When a (1 0 0)-oriented surface of CaFeO₂Cl [C2/m, No. 12] (9.4 Å thick) is calculated with r2SCAN meta-GGA (remark: not the ground state), the maximum local spin moment is 3.923 μ_B. When the (11-20) surface of KTbS2 [R-3m] (8.0 Å film) is calculated with HSE06 hybrid DFT, the maximum local spin moment is 5.910 μ_B. When a Fe-on-Cu substitution in CuCr₂Te₄ [I4₁/amd, No. 141] (1 out of 4) is calculated with DFT (PBEsol), the maximum local spin moment is 2.964 μ_B. When BaOsCoO₆ [P312, No. 149] is calculated with r²SCAN+rVV10, the maximum local spin moment is 0.533 μ_B. We ran DFT (PBEsol) on CaMnF₆ [Fm-3m, No. 225] and found that its maximum local spin moment is 2.667 μ_B. When a (1 0 0)-oriented surface of LiFeO₃ [Pnna, No. 52] (7.1 Å thick) is calculated with HSE06 hybrid DFT (remark: not the ground state), the maximum local spin moment is 2.483 μ_B. When a neutral Hf vacancy in HfZr₂CrN₄ [I-4m2, No. 119] (cell size N_atoms = 32) is calculated with HSE03, the maximum local spin moment is 3.076 μ_B. We ran r²SCAN+SOC on FrRuF₆ [R-3m, No. 166] and found that its maximum local spin moment is 2.177 μ_B and its largest absolute orbital contribution to an atom's magnetic moment is 0.030 μ_B. When copper molybdate-III is calculated with optPBE-vdW (remark: not the ground state), the maximum local spin moment is 0.590 μ_B. We ran HISS on the (001) surface of NpS [Fm-3m] (8.1 Å film) and found that its maximum local spin moment is 3.535 μ_B. When monoclinic sodium hexafluorovanadate(III) is calculated with DFT (PBEsol), the maximum local spin moment is 1.602 μ_B. We ran r2SCAN meta-GGA on a (0 0 1)-oriented surface of EuI₂ (europium(II) iodide) [Pnma, No. 62] (8.2 Å thick) and found that its maximum local spin moment is 6.974 μ_B. We ran HSE06 hybrid DFT on KY₂MnO₅ [Immm, No. 71] and found that its maximum local spin moment is 3.373 μ_B. When a (1 1 0)-oriented surface of HfCrRuAl [F-43m, No. 216] (19.8 Å thick) is calculated with DFT (PBEsol), the maximum local spin moment is 3.106 μ_B. We ran HSE12s on the (100) surface of Cs2OsCl5Br [I4mm] (14.6 Å film) and found that its maximum local spin moment is 1.480 μ_B. When δ-manganese orthogermanate is calculated with r2SCAN meta-GGA (remark: not the ground state), the maximum local spin moment is 4.349 μ_B. When a (0 1 0)-oriented surface of RbCo₃O₆ [C2/m, No. 12] (8.4 Å thick) is calculated with r2SCAN meta-GGA, the maximum local spin moment is 2.060 μ_B. When KNaSmNbO₅ [P4/nmm, No. 129] is calculated with HISS, the maximum local spin moment is 4.967 μ_B. When MgCrF6 [P312] is calculated with r²SCAN+rVV10, the maximum local spin moment is 1.730 μ_B. When a 2D slab of VOCl (vanadium(III) oxychloride) [Pmmn, No. 59] (1 ML) is calculated with r²SCAN+rVV10, the maximum local spin moment is 1.862 μ_B. When NbVMo₂Se₆Te₂ [Imm2, No. 44] is calculated with HSE06+D3(BJ), the maximum local spin moment is 1.636 μ_B. When a (10-11)-oriented surface of Ag₂Cr₂TiSe₆ [P-31m, No. 162] (8.3 Å thick) is calculated with r2SCAN meta-GGA, the maximum local spin moment is 3.067 μ_B. When the (010) surface of K2Ni3S4 [Fddd] (5.0 Å film) is calculated with EV93, the maximum local spin moment is 0.718 μ_B. We ran PBEsol+U on Na₂AuCoO₄ [Amm2, No. 38] (remark: not the ground state) and found that its maximum local spin moment is 2.952 μ_B. When a neutral H vacancy (site 3 of 4) in AgCN₄H₄ [P-1, No. 2] (cell size N_atoms = 40) is calculated with HSE06+D3(BJ) (remark: doubtful: differences from other cells or methods may come from unequal k-meshes, smearings or other settings), the maximum local spin moment is 0.422 μ_B. We ran r2SCAN meta-GGA on P substituting for Se (next to 4 Zn) in MgZnSSe [Cm] (11.1% P) and found that its maximum local spin moment is 0.254 μ_B. When a (0 1 0)-oriented surface of SrAgVTe₃ [P2₁/m, No. 11] (4.2 Å thick) is calculated with r2SCAN meta-GGA, the maximum local spin moment is 2.084 μ_B. We ran DFT (PBEsol) on a neutral Ca vacancy in monazite-type calcium selenate [P2₁/c, No. 14] (cell size N_atoms = 24) and found that its maximum local spin moment is 0.470 μ_B. When Mg₂VBr₆ [C2/m, No. 12] is calculated with HSE06+D3(BJ), the maximum local spin moment is 2.678 μ_B. When a (11-20)-oriented surface of LiDySe₂ [R-3m, No. 166] (4.0 Å thick) is calculated with DFT (PBEsol), the maximum local spin moment is 4.797 μ_B. We ran DFT-LDA on BaSrCuSi₂O₇ [P2₁, No. 4] and found that its maximum local spin moment is 0.571 μ_B. We ran AM05 on a (1 0 0)-oriented surface of Rb₂VCl₃F [Immm, No. 71] (4.2 Å thick) (remark: not the ground state) and found that its maximum local spin moment is 2.756 μ_B.